When electron-impact ion-pair formation of W⁺ and Cl⁻ from gas-phase WCl is calculated with B2GP-PLYP-D3(BJ)//ωB97X-D3(BJ) (remark: not checked against measurements; includes a large, rough spin-orbit shift), the thermodynamic threshold (T = 0 K) is 8.34 eV.

When a slab model of the tetragonal ZrO2 (101) surface (P42/nmc, free-standing, 5 cation layers) (hkl in the 3.6 × 3.6 × 5.2 Å cell setting, 3 HCl/45 Å² adsorbed on each face) is calculated with r2SCAN on r2SCAN+rVV10 geometries (remark: not checked against measurements; sensitive to the arrangement of H), the magnitude of the vacuum-level offset between the two faces is 0.00 eV.

We ran r2SCAN+rVV10//rev-vdW-DF2 on the reaction Co(CH3N(CH3)CH2CHN(CH3)CH3)* → Co* + CH3N(CH3)CH2CHN(CH3)CH3* on Co(0001) (remark: the same calculation in rev-vdW-DF2 missed its lab check) and found that its activation energy (E_a) relative to the adsorbed reactant state is 0.97 eV.

We ran ωB97M-V//ωB97X-D3(BJ) on gaseous V(SH)2 (name: bis(sulfanyl)vanadium) and found that its energy change of the anion on relaxation from the neutral geometry is -0.08 eV.

We ran PBE0-D3(BJ) on the gas-phase reaction Ir(C5Me5)(cod) + NH3 → Ir(NH2)(cod) + C5Me5H (cod: 1,5-cyclooctadiene) (remark: not checked against measurements; a species has a lower, rearranged form) and found that its ΔH(298 K) of reaction is 238.7 kJ/mol and its ΔS of reaction at T = 298 K and p = 1 bar is 56 J/(mol K).

We ran ωB97M-V on the gas-phase reaction CoCp(C2H4)2 + NH3 → Co(NH2)(C2H4)2 + CpH (remark: not checked against measurements; spin-contaminated; the products need a change of spin; the barrier from the reactants' complex may be much higher) and found that its one-step barrier height in enthalpy at 298 K with respect to the free reactants is 184.7 kJ/mol, its one-step Gibbs activation energy at 298 K and 1 bar with respect to the free reactants is 222 kJ/mol, its one-step Gibbs activation energy at 500 K and 1 bar with respect to the free reactants is 249 kJ/mol, its one-step Gibbs activation energy at 700 K and 1 bar with respect to the free reactants is 274 kJ/mol and its S(TS) − ΣS(separated reactants) at 298 K and 1 bar, one step is -125 J/(mol K).

When the second transition state in the aqueous cleavage of the Ti-N bond of Ti(OH)3-NHTi(OH)3 (a cluster model of the oxidised surface of a nitride of Ti) by H2SO4 (3 further explicit waters, etchant at 1 mol/L, its parts already together, a path on which the metal first binds the new group; at this point: Ti-O forms) is calculated with B3LYP-D4/C-PCM, the Ti-N bond distance (bond to the leaving group) is 2.101 Å, the magnitude of the imaginary vibrational frequency is 140 1/cm, the forming Ti–O bond distance is 2.769 Å and the entering group–reaction centre–leaving group angle is 83 deg.

When the etch step *Al + *OH + HF(g) + NH3(g) → *Al-F + H2O(g) + NH3(g) (HF turning OH into H2O, with NH3 as the proton's relay) on a-Al2O3 surface, OH coverage 7.2 nm⁻² (1.11 nm^2 surface supercell) is calculated with r2SCAN+rVV10 (remark: not checked against measurements; one patch of a glass that a learned potential made; other bonds change too; the surface is metastable, as it has a lower form), the best-site net reaction energy including product desorption, relative to the separated reactants is -0.73 eV.

When the gas-phase dissociative ionization e⁻ + ClNO → NCl + O⁺ + 2 e⁻ is calculated with ωB97M-V//ωB97X-D3(BJ) (remark: not checked against measurements), the thermodynamic threshold (T = 0 K) is 19.06 eV.

We ran RPBE//PBE0-D3(BJ) on the gas-phase reaction CH3CH2I → C2H5 + I and found that its enthalpy change for the reaction at 298 K is 203.1 kJ/mol.

When a layer of adsorbed COD on the Pt(111) slab (1.29 nm² cell, cod: 1,5-cyclooctadiene) is calculated with rev-vdW-DF2, the Φ(θ = 3.1 nm⁻²) is 4.49 eV and the mean atoms-in-molecules (Bader) net charge per adsorbate at 3.1 per square nanometre is 0.01 e.

We ran r2SCAN ΔSCF on r2SCAN+rVV10 geometries on an F atom (bonded to 3 Cu of the surface) of adsorbed atomic F on adsorbate-free Cu (111) facet (1.14 nm⁻² coverage) (remark: its lab check passed, but had no case like this) and found that its BE(F 1s) relative to the Fermi edge with single-line experimental calibration is 683.06 eV.

We ran B2GP-PLYP-D3(BJ)//ωB97X-D3(BJ) on the gas-phase reaction e + AlH2(NH3) → NH3⁺ + AlH2 + 2e (remark: not checked against measurements) and found that its thermodynamic threshold (T = 0 K) is 11.00 eV.

We ran RPBE on r2SCAN geometries on Fe on Ag's site at the intrinsic stacking fault on (111) in Ag (space group Fm-3m) (remark: not checked against measurements; an electronic state is unsure) and found that its segregation energy at the site closest to the fault plane (negative = bound) is 0.019 eV and its ΔE_seg (most favorable site near the fault, negative = segregation favored) is -0.002 eV.

We ran r2SCAN+rVV10 on single K atom on freestanding monolayer 1H-MoS2 with a V_Mo defect (at its landing site) (remark: this method missed its lab check) and found that its magnitude of z relative to the sheet midplane is 3.91 Å.

We ran a collision-limit estimate on PBE0-D3(BJ) on the gas-phase reaction Hf(OMe)4(NHMe2) → Hf(OMe)4 + HNMe2 (remark: not checked against measurements) and found that its upper bound on log10(k∞/s⁻¹) at 200 °C is 10.3, its upper bound on log10(k∞/s⁻¹) at 300 °C is 11.6 and its upper bound on log10(k∞/s⁻¹) at 400 °C is 12.5.